lone Al adatom on stepped Rh(111) at the B step (triangular microfacet)
functional: transition-state theory on r²SCAN+rVV10 with PBEsol's prefactor
remark: this method missed its lab check on barriers; the slab's magnetism may be an artefact; the prefactor is assumed, and may be tenfold off
rate per path of descending the step by exchange (25 °C): 1e+07 s⁻¹
rate per path of descending the step by exchange (100 °C): 1.4e+08 s⁻¹
rate per path of descending the step by exchange (250 °C): 2.6e+09 s⁻¹
rate per path of descending the step by exchange (400 °C): 1.3e+10 s⁻¹

bixbyite In2O3, Ti_In–V_In, In sites with 6 O ligands, mean bond length 2.18 Å, and 6 O ligands, mean bond length 2.19 Å, net spin moment 2 μB when the charge is +2 and 1 μB when it is +1
functional: HISS
remark: the same atoms are lower as another defect; such barriers missed their lab check, and real ones can be far lower
classical capture barrier from the configuration-coordinate curves (electron capture at charge +2): 0.29 eV
Marcus capture barrier (electron capture at charge +2): 0.31 eV

gallium phosphide GaP, Sn_P center, total magnetic moment 1 μB for q = 0 and 0 μB for q = -1
functional: r2SCAN
remark: such values missed their lab check
relaxation energy (charge 0, from the geometry of charge -1): 0.14 eV
Huang Rhys factor (charge 0, from the geometry of charge -1): 6.7
effective phonon energy (charge 0, along the 0/-1 configuration coordinate): 19 meV
relaxation energy (charge -1, from the geometry of charge 0): 0.19 eV
Huang Rhys factor (charge -1, from the geometry of charge 0): 7.8
effective phonon energy (charge -1, along the 0/-1 configuration coordinate): 23 meV

bare Mo(110), gain peak (mostly the antisymmetric deformation of CH3 bonded to C) in the infrared difference spectrum (after less before, reacting groups only, field normal to the surface, 20 cm-1 line width) of the step Pt(MeCp)Me3 → Pt(MeCp)Me2* + Me*, 1.1 nm² cell
functional: r²SCAN+rVV10
remark: such values missed their lab check in r2SCAN+rVV10; other bonds also changed, which the equation doesn't show; the product may have lower forms
harmonic wavenumber: 1459 cm-1